Simulation summary

* Pd8Cu, (110) film, about 12 Å thick ({100} on the underlying cubic axes), with Au for the outermost Pd: DFT-PBEsol average nearest-neighbor distance ⟨dNN⟩ 2.702 angstrom, thickness between the outermost atoms 9.825 angstrom, distance from a substituent to the closest unsubstituted atom of the slab 2.754 angstrom
* TiNb3C2P2 (space group P3m1), (11-20) surface, 6.5 Å film: DFT-PBEsol DOS near EF (about ±0.2 eV) 0.598 states/eV per atom
* La8Ge5Sb (space group I-4): DFT (r2SCAN) lattice parameter a 9.473 angstrom, lattice constant c 9.412 angstrom
* TiTaAl (space group P63/mmc), (10-10) surface, 11.8 Å film: DFT-PBEsol work function φ 3.95 eV
* Ba6PtSb2 (space group P31m, no. 157): MS-PBEl DOS near EF (about ±0.4 eV) 0.883 states/eV per atom
* VAgAl2 (110) surface (space group P4/mmm, no. 123), 7.8 Å thick film: DFT (r2SCAN) computed bandgap 0.00 eV
* ordered ZrSb0.5P0.5 (11-20) surface (space group P6_3/mmc, no. 194), 9.5 Å thick film: r2SCAN+SOC DOS near EF (about ±0.2 eV) 0.417 states/eV per atom
* Pd4Ni (space group I4/mmm), (001) surface, 9.3 Å film: DFT (r2SCAN) specific surface energy 1.69 J m⁻²
* WMo2Cr (110) surface (space group P4/mmm, no. 123), 6.5 Å thick film: hybrid DFT (HSE06) DOS near EF (about ±0.2 eV) 0.622 states/eV per atom
* Mg3La3PdIn2, (10-10) film, about 13 Å thick (on the ordered crystal's own axes), with Sn for the outermost In: DFT (r2SCAN) DOS near EF (about ±0.2 eV) 0.853 states/eV per atom
* Ti2CoNi2Si10 (space group R-3m, no. 166): DFT (r2SCAN) lattice parameter a 3.678 angstrom, lattice constant c 54.55 angstrom
* MgNbPt2 (110) surface (space group P4/mmm, no. 123), 10.1 Å thick film: DFT (r2SCAN) work function φ 4.42 eV
* UIrSi3 (space group I4mm), (100) surface, 6.2 Å film: DFT-PBEsol magnetization M 0.45 μB/atom
* Hf3ZrCN2 (space group R3m, no. 160): MACE-MPA-0 (machine-learned potential) G_VRH 105.3 GPa, aggregate Young's modulus Y (VRH) 271.2 GPa, C11 391.6 GPa, C12 143.4 GPa, C13 125.1 GPa, C33 355.2 GPa
* potassium tetraoxoruthenate(VII) (space group I4_1/a, no. 88), cesium substituting for potassium, site fraction 1/4: DFT-PBEsol energy of substitution 0.09 eV
* SrReO3 (001) surface (space group C2/m, no. 12), 12.5 Å thick film: DFT-PBEsol work function φ 3.53 eV